First-principles data

* bare Ir(111), surface Ir atom (bonded to 9 Ir, and to O of the adsorbate; 0.1 Å above the adsorbate-free surface's top heavy atom) beside intact adsorbed SiMe3(OH), coverage 0.98 per nm²: r²SCAN+rVV10 Ir-Ir bond length (min) 2.69 Å, longest Ir-Ir bond distance 2.74 Å, r(Ir_surf–O_ads) 2.21 Å